## thortveitite-type Mg2As2O7 (space group C2/m)
HSE06 results
lowest photon energy hν with α ≥ 10 μm⁻¹: 6.553 eV
R(589 nm): 6.717 %
refractive index n (λ = 589 nm): 1.700
589 nm extinction coefficient: 0.000
refractive index n (λ = 193 nm): 2.027
193 nm extinction coefficient: 0.128

## AlSCl (space group R3m), +1.6% uniaxial strain along [11-20], other dimensions held
r2SCAN+D3(BJ) results
lowest photon energy hν with α ≥ 10 μm⁻¹: 5.542 eV
R(589 nm): 11.43 %
refractive index n (λ = 589 nm): 2.021
589 nm extinction coefficient: 0.000
refractive index n (λ = 193 nm): 3.176
193 nm extinction coefficient: 1.169

## KCsO8BrCl (space group R3m)
SCAN results
lowest photon energy hν with α ≥ 10 μm⁻¹: 5.915 eV
R(589 nm): 5.557 %
refractive index n (λ = 589 nm): 1.617
589 nm extinction coefficient: 0.000
refractive index n (λ = 193 nm): 1.982
193 nm extinction coefficient: 0.548

## RbTl2AsF6 (space group Fm-3m)
PBEsol results
lowest photon energy hν with α ≥ 10 μm⁻¹: 4.999 eV
R(589 nm): 9.993 %
refractive index n (λ = 589 nm): 1.924
589 nm extinction coefficient: 0.000
refractive index n (λ = 193 nm): 1.800
193 nm extinction coefficient: 1.123

## TeO3 (space group P-421c)
r2SCAN+D3(BJ) results
lowest photon energy hν with α ≥ 10 μm⁻¹: 2.055 eV
R(589 nm): 19.69 %
refractive index n (λ = 589 nm): 2.480
589 nm extinction coefficient: 0.493
refractive index n (λ = 193 nm): 2.023
193 nm extinction coefficient: 0.558

## gallium fluoride Ga2F3 (space group C2/m)
DSH results
lowest photon energy hν with α ≥ 10 μm⁻¹: 4.646 eV
R(589 nm): 10.20 %
refractive index n (λ = 589 nm): 1.938
589 nm extinction coefficient: 0.000
refractive index n (λ = 193 nm): 1.451
193 nm extinction coefficient: 1.683

## calcium cadmium zinc selenide Ca2CdZnSe4 (space group Fmm2)
r2SCAN50 results
lowest photon energy hν with α ≥ 10 μm⁻¹: 5.262 eV
R(589 nm): 10.93 %
refractive index n (λ = 589 nm): 1.988
589 nm extinction coefficient: 0.000
refractive index n (λ = 193 nm): 2.878
193 nm extinction coefficient: 0.483

## hexagonal LiO (space group P63/mmc)
TASK results
lowest photon energy hν with α ≥ 10 μm⁻¹: 5.797 eV
R(589 nm): 5.351 %
refractive index n (λ = 589 nm): 1.602
589 nm extinction coefficient: 0.000
refractive index n (λ = 193 nm): 1.824
193 nm extinction coefficient: 0.616

## SiNH6F (space group R3m), under 2 GPa
r2SCAN+D3(BJ) results
lowest photon energy hν with α ≥ 10 μm⁻¹: 7.101 eV
R(589 nm): 5.573 %
refractive index n (λ = 589 nm): 1.618
589 nm extinction coefficient: 0.000
refractive index n (λ = 193 nm): 1.958
193 nm extinction coefficient: 0.020

## lead tin oxide PbSnO2 (space group Pmmn), cell parameters taken from BaSnO2
HSE06 results
lowest photon energy hν with α ≥ 10 μm⁻¹: 1.732 eV
R(589 nm): 18.49 %
refractive index n (λ = 589 nm): 2.383
589 nm extinction coefficient: 0.499
refractive index n (λ = 193 nm): 1.679
193 nm extinction coefficient: 1.253

## lutetium copper oxide LuCuO3 (space group Pbcm)
r2SCANh results
lowest photon energy hν with α ≥ 10 μm⁻¹: 2.409 eV
R(589 nm): 27.27 %
refractive index n (λ = 589 nm): 3.186
589 nm extinction coefficient: 0.004
refractive index n (λ = 193 nm): 1.771
193 nm extinction coefficient: 0.434

## Zn2Be2STe3 (space group Pmm2)
PBEsol results
lowest photon energy hν with α ≥ 10 μm⁻¹: 2.800 eV
R(589 nm): 28.35 %
refractive index n (λ = 589 nm): 3.275
589 nm extinction coefficient: 0.080
refractive index n (λ = 193 nm): 1.648
193 nm extinction coefficient: 2.678

## Ba-Sr-Ag-Bi compound BaSrAgBi (space group F-43m)
r²SCAN results
lowest photon energy hν with α ≥ 10 μm⁻¹: 0.713 eV
R(589 nm): 33.01 %
refractive index n (λ = 589 nm): 3.264
589 nm extinction coefficient: 1.143
refractive index n (λ = 193 nm): 0.834
193 nm extinction coefficient: 1.425

## cadmium tin oxide CdSnO3 (space group R-3c), biaxially strained by -2% in the (0001) plane
PBEsol results
lowest photon energy hν with α ≥ 10 μm⁻¹: 2.994 eV
R(589 nm): 17.29 %
refractive index n (λ = 589 nm): 2.400
589 nm extinction coefficient: 0.217
refractive index n (λ = 193 nm): 2.071
193 nm extinction coefficient: 0.979

## α-SnSe, +3.6% [100]/[010] shear strain
LDA results
lowest photon energy hν with α ≥ 10 μm⁻¹: 1.306 eV
R(589 nm): 50.83 %
refractive index n (λ = 589 nm): 4.763
589 nm extinction coefficient: 2.353
refractive index n (λ = 193 nm): 0.876
193 nm extinction coefficient: 2.002
experimental value: unstrained SnSe (orthorhombic distorted rock salt, Pnma): refractive index 3.9 (300 K)

## francium potassium indium chloride Fr2KInCl6 (space group Fm-3m)
r²SCAN results
lowest photon energy hν with α ≥ 10 μm⁻¹: 5.146 eV
R(589 nm): 7.100 %
refractive index n (λ = 589 nm): 1.726
589 nm extinction coefficient: 0.000
refractive index n (λ = 193 nm): 2.196
193 nm extinction coefficient: 0.045

## sodium cadmium fluoride NaCdF3 (space group Pm-3m)
r²SCAN results
lowest photon energy hν with α ≥ 10 μm⁻¹: 5.490 eV
R(589 nm): 3.037 %
refractive index n (λ = 589 nm): 1.422
589 nm extinction coefficient: 0.000
refractive index n (λ = 193 nm): 1.532
193 nm extinction coefficient: 0.394

## SiGeO4 (space group I-4)
PBEsol results
lowest photon energy hν with α ≥ 10 μm⁻¹: 5.626 eV
R(589 nm): 6.062 %
refractive index n (λ = 589 nm): 1.653
589 nm extinction coefficient: 0.000
refractive index n (λ = 193 nm): 2.071

## AlKSiO4 (space group I-4)
HSE06 results
lowest photon energy hν with α ≥ 10 μm⁻¹: 8.437 eV
R(589 nm): 3.648 %
refractive index n (λ = 589 nm): 1.472
589 nm extinction coefficient: 0.000
refractive index n (λ = 193 nm): 1.580
193 nm extinction coefficient: 0.000
experimental value: AlKSiO4 (kaliophilite): refractive index 1.532 (at 589 nm, single tabulated index)

## thallium zinc fluoride Tl2ZnF4 (space group I4/mmm)
r²SCAN results
lowest photon energy hν with α ≥ 10 μm⁻¹: 4.276 eV
R(589 nm): 10.16 %
refractive index n (λ = 589 nm): 1.936
589 nm extinction coefficient: 0.000
refractive index n (λ = 193 nm): 1.851
193 nm extinction coefficient: 0.756

## thallium tungsten oxide Tl6WO12 (space group R-3), +2.25% [11-20]/[0001] shear strain
r²SCAN results
lowest photon energy hν with α ≥ 10 μm⁻¹: 2.391 eV
R(589 nm): 24.05 %
refractive index n (λ = 589 nm): 2.884
589 nm extinction coefficient: 0.320
refractive index n (λ = 193 nm): 1.541
193 nm extinction coefficient: 0.934

## LaMoN3 (space group Ama2)
HSE06 results
lowest photon energy hν with α ≥ 10 μm⁻¹: 2.880 eV
R(589 nm): 25.49 %
refractive index n (λ = 589 nm): 3.038
589 nm extinction coefficient: 0.071
refractive index n (λ = 193 nm): 2.410
193 nm extinction coefficient: 1.715

## BAl2N2As (space group P3m1)
r²SCAN results
lowest photon energy hν with α ≥ 10 μm⁻¹: 3.727 eV
R(589 nm): 20.26 %
refractive index n (λ = 589 nm): 2.637
589 nm extinction coefficient: 0.015
refractive index n (λ = 193 nm): 2.623
193 nm extinction coefficient: 1.393

## CaZnCdWO6 (space group R3)
SCAN results
lowest photon energy hν with α ≥ 10 μm⁻¹: 3.534 eV
R(589 nm): 15.57 %
refractive index n (λ = 589 nm): 2.303
589 nm extinction coefficient: 0.000
refractive index n (λ = 193 nm): 1.726
193 nm extinction coefficient: 0.677

## C2H3AgClN (space group P2_1/m)
HSE06+D3(BJ) results
lowest photon energy hν with α ≥ 10 μm⁻¹: 4.895 eV
R(589 nm): 8.480 %
refractive index n (λ = 589 nm): 1.822
589 nm extinction coefficient: 0.000
refractive index n (λ = 193 nm): 1.859
193 nm extinction coefficient: 0.474

## silver mercury sulfide AgHgS (space group Ima2)
rev-vdW-DF2 results
lowest photon energy hν with α ≥ 10 μm⁻¹: 1.644 eV
R(589 nm): 39.08 %
refractive index n (λ = 589 nm): 3.715
589 nm extinction coefficient: 1.471
refractive index n (λ = 193 nm): 1.310
193 nm extinction coefficient: 1.673

## indium tin oxide InSnO3 (space group P-31m), -2.4% (0001) biaxial strain, out-of-plane dimension fixed
mTASK results
lowest photon energy hν with α ≥ 10 μm⁻¹: 4.120 eV
R(589 nm): 9.295 %
refractive index n (λ = 589 nm): 1.877
589 nm extinction coefficient: 0.000
refractive index n (λ = 193 nm): 1.874
193 nm extinction coefficient: 0.644

## CsIBr6 (space group R-3)
HSE06 results
lowest photon energy hν with α ≥ 10 μm⁻¹: 2.669 eV
R(589 nm): 19.90 %
refractive index n (λ = 589 nm): 2.611
589 nm extinction coefficient: 0.000

## strontium calcium bismuth selenide Sr2Ca2Bi2Se (space group I4/mmm)
PBEsol results
lowest photon energy hν with α ≥ 10 μm⁻¹: 1.272 eV
R(589 nm): 43.98 %
refractive index n (λ = 589 nm): 4.045
589 nm extinction coefficient: 1.853
refractive index n (λ = 193 nm): 0.971
193 nm extinction coefficient: 1.324

## bismuth lanthanum indium oxide Bi2LaInO6 (space group R3)
HSE06 results
lowest photon energy hν with α ≥ 10 μm⁻¹: 4.481 eV
R(589 nm): 13.77 %
refractive index n (λ = 589 nm): 2.180
589 nm extinction coefficient: 0.000
refractive index n (λ = 193 nm): 2.250
193 nm extinction coefficient: 1.086

## cubic double perovskite TaAlSr2O6
r²SCAN results
lowest photon energy hν with α ≥ 10 μm⁻¹: 4.884 eV
R(589 nm): 12.63 %
refractive index n (λ = 589 nm): 2.103
589 nm extinction coefficient: 0.000
refractive index n (λ = 193 nm): 1.604

## V2Se5 (space group Pmmn)
r²SCAN results
lowest photon energy hν with α ≥ 10 μm⁻¹: 0.773 eV
R(589 nm): 37.07 %
refractive index n (λ = 589 nm): 3.340
589 nm extinction coefficient: 1.547
refractive index n (λ = 193 nm): 1.035
193 nm extinction coefficient: 1.037